DFT results

formula; system; theory; remark; result
amorphous InGaZnO4; "Zn atom (with a share of the trapped electrons; neighbours O at 2.05, 2.16, 2.17 and 2.24 Å; nearest metal Ga at 2.58 Å; 1.93 Å from the defect) at an O vacancy (charge 0; the missing O was bonded to 2 Ga and 1 Zn; nearest metals Ga at 1.3 Å, Zn at 1.9 Å, Ga at 2.5 Å, Ga at 3.1 Å and Zn at 3.4 Å)"; r²SCAN; "such values missed their lab check; a learned potential made the glass"; "quadrupole coupling C_Q of ⁶⁷Zn -13.9 MHz; field-gradient asymmetry η 0.79"
a-In–Ga–Zn–O with cation ratio In:Ga:Zn = 1:3:6; "Zn atom (bonded to 4 O; 3.08 Å from the defect) at an O vacancy (charge 0; the missing O was bonded to 1 Ga and 3 Zn; nearest metals Zn at 2.1 Å, Zn at 2.1 Å, Zn at 2.5 Å, Ga at 2.6 Å and Ga at 3.1 Å)"; LAK on r2SCAN geometries; "such values missed their lab check; a learned potential made the glass"; quadrupole coupling C_Q of ⁶⁷Zn 24.2 MHz